Calculated properties

- Ge-III: r2SCAN meta-GGA distance to the next valence band 0.01 eV
- C12H14O2 [P-1]: r²SCAN+rVV10 distance to the next valence band 0.06 eV
- MgPTe$_3$ [R-3, #148]: r²SCAN+rVV10 distance to the next valence band 0.06 eV
- RbAg$_3$Se$_2$ [C2/m, #12]: r2SCAN meta-GGA distance to the next valence band 0.02 eV
- BiNbO$_4$ [C2, #5]: r2SCAN meta-GGA distance to the next valence band 0.65 eV
- CsNdP$_4$O$_{12}$ [P2$_1$, #4]: r2SCAN meta-GGA distance to the next valence band 0.00 eV
- wadeite (K$_2$ZrSi$_3$O$_9$): r2SCAN meta-GGA distance to the next valence band 0.00 eV
- C$_{20}$H$_{22}$CdN$_8$O$_6$ [P-1, #2]: r²SCAN+rVV10 distance to the next valence band 0.00 eV
- Li$_2$SrSiO$_4$ [I-42m, #121]: r2SCAN meta-GGA distance to the next valence band 0.11 eV
- LiBa$_2$TcH$_6$ [P-3m1, #164]: r2SCAN meta-GGA distance to the next valence band 0.00 eV
- Cs$_2$SrPbF$_6$ [Fm-3m, #225]: r2SCAN meta-GGA distance to the next valence band 2.12 eV
- La2ZnSnSe5 [Cmc21]: r²SCAN+rVV10 distance to the next valence band 0.38 eV
- C14H18ClN3O4 [P-1]: r²SCAN+rVV10 distance to the next valence band 0.14 eV
- C28H20N6 [P-1]: r²SCAN+rVV10 distance to the next valence band 0.28 eV
- LiMgSeI [R3m, #160]: r²SCAN+rVV10 distance to the next valence band 0.00 eV
- BaCeMoN4 [P21/m]: r2SCAN meta-GGA distance to the next valence band 0.26 eV